compound & space group & system & theory & remark & result \\
\hline
Ni$_{2}$Re$_{3}$Mn$_{3}$Y$_{4}$Si$_{8}$ & I-42m & - & DFT-r2SCAN & - & E$_{f}$ -0.7 eV/atom \\
Sr2Ir2Sn & C2/c & (010) surface, 9.1 Å film & DFT-r2SCAN & - & WF 3.3 eV \\
Ir$_{4}$RuY$_{5}$(110) slab & P4/mmm & 9.6-Å-thick slab & HSE12s & - & WF 3.6 eV \\
Co$_{4}$WTa & P-3m1 & - & DFT-PBEsol & - & E$_{f}$ -0.2 eV/atom \\
AuCa$_{2}$Sr$_{2}$ & C2/m & neutral Ca vacancy defect ($\mathrm{Vac_{Ca}}$) (site 2 of 2), 30-atom supercell, referenced to the pure elements & r²SCAN+SOC & doubtful: it includes the strain energy of another functional's geometry & defect formation enthalpy ΔH$_{f}$ 1.0 eV \\
Al$_{3}$CuY$_{3}$ & P-1 & neutral Cu-on-Al antisite defect ($\mathrm{Cu_{Al}}$) (next to 3 Cu), calculated in a cell of 28 atoms & DFT (LDA) & - & density of states within about 0.4 eV of the Fermi energy 0.898 states/eV per atom \\
IrW & Cmmm & - & HISS & - & density of states within about 0.4 eV of the Fermi energy 0.535 states/eV per atom \\
In$_{2}$YBa(110) slab & P4/mmm & 11.0-Å-thick slab & r²SCAN+SOC & - & WF 3.1 eV \\
Ge$_{4}$Si$_{3}$C$_{3}$ & Cm & neutral Ge vacancy defect ($\mathrm{Vac_{Ge}}$) (next to 1 Ge and 3 Si), calculated in a cell of 30 atoms & DFT-HSE06 & - & computed HOMO-LUMO gap 0.000 eV \\
Sc2Cu2In & P4/mbm & - & DFT-r2SCAN & - & average volume per atom 18 A^3/atom \\
Pb7S5SeTe & Imm2 & neutral Se interstitial, 28-atom cell & DFT-r2SCAN & doubtful: the cell may not be fully relaxed & computed HOMO-LUMO gap 0.000 eV \\
CuSr$_{2}$O$_{2}$Cl & R-3m & F substituting for O ($\mathrm{F_{O}}$), 1-in-8 replacement & r²SCAN+D4 & - & substitutional energy 0.7 eV \\
Sn$_{2}$Cu & Fm-3m & - & PET-OMat-S (machine-learned potential) & - & modulus of rigidity (Hill average) 16.26 GPa; isotropic Young's modulus in the Voigt–Reuss–Hill (VRH) scheme 45.06 GPa; c$_{11}$ 104.3 GPa; c$_{12}$ 46.29 GPa; c$_{44}$ 10.81 GPa; Voigt-Reuss-Hill Poisson ratio ν$_{VRH}$ 0.386 \\
GaCo$_{4}$Mn$_{3}$(100) slab & I4/mmm & 7.9-Å-thick slab & DFT-PBEsol & - & surface energy γ 2.7 J/m^2 \\
ZnMgO$_{2}$(100) slab & P-4m2 & 11.3-Å-thick slab & DFT (LDA) & - & CBM depth below vacuum 4.1 eV \\
PtMgSi & Pnma & Sb substituting for Si ($\mathrm{Sb_{Si}}$), 1-in-16 replacement & r²SCAN+D3(BJ)+SOC & doubtful: it includes the strain energy of another functional's geometry & substitutional energy 0.9 eV \\
MoTa$_{2}$Zr$_{2}$C$_{5}$ & C2/m & neutral C vacancy defect ($\mathrm{Vac_{C}}$) (next to 3 Mo and 3 Zr), calculated in a cell of 30 atoms & DFT-HSE06 & - & density of states within about 0.4 eV of the Fermi energy 0.281 states/eV per atom \\
Pb$_{5}$SSe$_{4}$(110) slab & I4/m & 13.6-Å-thick slab & DFT-PBEsol & - & ionisation energy 4.7 eV \\
ReSrF$_{6}$ & Fm-3m & - & SevenNet-0+D3(BJ) (machine-learned potential) & - & average volume per atom 21 A^3/atom \\
Al$_{5}$P$_{2}$As$_{2}$Sb(11-20) slab & R3m & 4.0-Å-thick slab & HSE12 & - & computed bandgap 2.9 eV \\
AlRh$_{6}$V & P4/mmm & - & DFT-r2SCAN & - & density of states within about 0.4 eV of the Fermi energy 0.777 states/eV per atom \\
ScGa$_{5}$N$_{6}$ & Pmm2 & - & r²SCANh & - & computed bandgap 3.1 eV \\
In$_{4}$SSe$_{2}$Te$_{3}$ & Cm & Bi substituting for Te ($\mathrm{Bi_{Te}}$) (site 1 of 3), 1-in-9 replacement & rVV10 & - & density of states within about 0.4 eV of the Fermi energy 0.321 states/eV per atom \\
Ag$_{3}$BaSb$_{2}$(110) slab & C2/m & 4.4-Å-thick slab & DFT-r2SCAN & - & ionisation energy 3.2 eV \\